Calculated properties

crystal	symmetry	case	theory	remark	result
ordered W₀.₅Mo₀.₅S₀.₅Te₁.₅	P3m1	Bi replacing Te (site 1 of 3), 1 out of 12	PBE	doubtful: the moment doesn't fit the electron count, so bands are partly filled on this k-mesh	net spin magnetic moment per cell 0.546 μ_B; maximum spin magnetic moment on a single atom 0.092 μ_B
ordered Zr₀.₅Ti₀.₅S₁.₅Se₀.₅	P3m1	Sb replacing Zr, 1 out of 4	r²SCAN+rVV10	doubtful	net spin magnetic moment per cell 0.124 μ_B; maximum spin magnetic moment on a single atom 0.020 μ_B
ordered Ga₀.₅Al₀.₅N	Cm	neutral missing Al atom (site 3 of 3), 24-atom supercell	PBEsol	doubtful: the moment doesn't fit the electron count, so bands are partly filled on this k-mesh	net spin magnetic moment per cell 1.181 μ_B; maximum spin magnetic moment on a single atom 0.413 μ_B
In₅Al₂As₇	Cm	neutral missing As atom (site 2 of 7), 42-atom supercell	PBE	doubtful: the moment doesn't fit the electron count, so bands are partly filled on this k-mesh	net spin magnetic moment per cell 0.556 μ_B; maximum spin magnetic moment on a single atom 0.055 μ_B
rutile MgF₂	-	O replacing F, doped with 25% oxygen and biaxially strained by -2.4% in the (001) plane	PW91	-	net spin magnetic moment per cell 1 μ_B; maximum spin magnetic moment on a single atom 0.772 μ_B
Eu3Ni4In4	I-43m	Zn substituting for Ni, 25% Zn	PBEsol	-	net spin magnetic moment per cell 21.23 μ_B; maximum spin magnetic moment on a single atom 6.578 μ_B
ordered Sn₀.₇₅Ge₀.₂₅O₂	C2/m	neutral missing Sn atom (site 2 of 2), 36-atom supercell	PBEsol	-	net spin magnetic moment per cell 3.93 μ_B; maximum spin magnetic moment on a single atom 0.482 μ_B
In₂ScGaO₆	R3	neutral missing Sc atom, 40-atom supercell	PBEsol	-	net spin magnetic moment per cell 3 μ_B; maximum spin magnetic moment on a single atom 0.394 μ_B
InBr	Cmcm	Cd replacing In, 1 out of 12	PBEsol	doubtful	net spin magnetic moment per cell 0.000 μ_B; maximum spin magnetic moment on a single atom 0.000 μ_B
AlTaO₄	Cmmm	Si replacing Al, 1 out of 4	r2SCAN	-	net spin magnetic moment per cell 1 μ_B; maximum spin magnetic moment on a single atom 0.347 μ_B
Na₃BiO₄	Cmmm	N replacing O (6-fold site), (001) biaxial strain ε∥ = -0.8% (ordered-cell indexing), 12.5% N	PBE	-	net spin magnetic moment per cell 1 μ_B; maximum spin magnetic moment on a single atom 0.530 μ_B
NaAlI₄	Pnma	neutral missing I atom (site 1 of 3), 24-atom supercell	r2SCAN	-	net spin magnetic moment per cell 1.002 μ_B; maximum spin magnetic moment on a single atom 0.202 μ_B
K₂PtH₆	Fm3̄m	neutral missing K atom, 36-atom supercell	MS2	-	net spin magnetic moment per cell 1 μ_B; maximum spin magnetic moment on a single atom 0.038 μ_B
PbSi₅C₆	P3m1	neutral missing C atom (site 5 of 6), 36-atom supercell	PBE+D3	doubtful	net spin magnetic moment per cell 0.253 μ_B; maximum spin magnetic moment on a single atom 0.062 μ_B
ordered BaZr₀.₅Ti₀.₅O₃	Fm3̄m	N replacing O, x_N = 8.33%	PBEsol	-	net spin magnetic moment per cell 1 μ_B; maximum spin magnetic moment on a single atom 0.800 μ_B
Sr2NiWO6	I4/m	Cl substituting for O (6-fold site), 1 in 18	PBEsol	doubtful	net spin magnetic moment per cell 4.998 μ_B; maximum spin magnetic moment on a single atom 1.437 μ_B
ordered Mg₀.₅Zn₀.₅Se	P3m1	In replacing Zn, 1 out of 9	PBE	doubtful	net spin magnetic moment per cell 0.500 μ_B; maximum spin magnetic moment on a single atom 0.098 μ_B
ordered Ge₀.₂₅Si₀.₇₅O₂	Cmmm	N replacing O (site 1 of 3), 1 out of 16	mBJ	-	net spin magnetic moment per cell 1 μ_B; maximum spin magnetic moment on a single atom 0.652 μ_B
VSe₂	P3̄m1	Cl replacing Se, 1 out of 18	LDA	doubtful	net spin magnetic moment per cell 0.000 μ_B
HgCd₂S₂Se	P3m1	Mn replacing Cd (next to 4 S), 1 out of 8	HSE06	doubtful	net spin magnetic moment per cell 5 μ_B
3R graphite (C)	-	neutral lattice vacancy, -0.75% biaxial strain in the (0001) plane, 32-atom supercell	r²SCAN+rVV10	doubtful: the moment doesn't fit the electron count, so bands are partly filled on this k-mesh	net spin magnetic moment per cell 0.907 μ_B; maximum spin magnetic moment on a single atom 0.167 μ_B
Na₆AsPS₈	P4̄	neutral As-on-S antisite defect (next to 1 P), 32-atom supercell	r2SCAN	-	net spin magnetic moment per cell 0.999 μ_B; maximum spin magnetic moment on a single atom 0.353 μ_B
ordered InSe₀.₅S₀.₅	P6̄m2	Cl replacing Se, 1 out of 8	LDA	doubtful: the moment doesn't fit the electron count, so bands are partly filled on this k-mesh	net spin magnetic moment per cell 0.556 μ_B; maximum spin magnetic moment on a single atom 0.105 μ_B
Ge₅Si	P3m1	As replacing Si (site 2 of 2), 1 out of 6	PBEsol	doubtful	net spin magnetic moment per cell 0.341 μ_B; maximum spin magnetic moment on a single atom 0.024 μ_B
ordered Sc₀.₅In₀.₅N	Pmn2₁	C replacing N (next to 1 In and 3 Sc), 1 out of 16	PBEsol	-	net spin magnetic moment per cell 1 μ_B; maximum spin magnetic moment on a single atom 0.465 μ_B
CsKBrI	Pmm2	neutral Br vacancy, under +1% of biaxial strain in the (100) plane (on the ordered crystal's own axes), 32-atom cell	PBEsol	doubtful: the moment doesn't fit the electron count, so bands are partly filled on this k-mesh	net spin magnetic moment per cell 0.748 μ_B; maximum spin magnetic moment on a single atom 0.008 μ_B
KFeCl4	P21/c	S substituting for Cl (site 2 of 4), 1 in 16	r2SCAN	-	net spin magnetic moment per cell 19 μ_B; maximum spin magnetic moment on a single atom 3.905 μ_B
MnHfO3	R3c	neutral Hf vacancy, 40-atom cell	LDA	-	net spin magnetic moment per cell 0.000 μ_B; maximum spin magnetic moment on a single atom 3.852 μ_B
YScAl₂O₆	R3	Ge replacing Sc, 1 out of 4	r2SCAN	-	net spin magnetic moment per cell 1 μ_B; maximum spin magnetic moment on a single atom 0.155 μ_B
GeO₂	C2/m	vanadium replacing Ge (5-fold site), 1 out of 12	r2SCAN	-	net spin magnetic moment per cell 1 μ_B; maximum spin magnetic moment on a single atom 0.704 μ_B
β-Ge₃N₄	-	neutral Ge-on-N antisite defect (site 2 of 2), 28-atom supercell	PBEsol	doubtful	net spin magnetic moment per cell 0.500 μ_B; maximum spin magnetic moment on a single atom 0.089 μ_B
Li2PdH4	I4/mmm	neutral Pd-on-Li antisite, 28-atom cell	rev-vdW-DF2	doubtful	net spin magnetic moment per cell 0.000 μ_B; maximum spin magnetic moment on a single atom 0.000 μ_B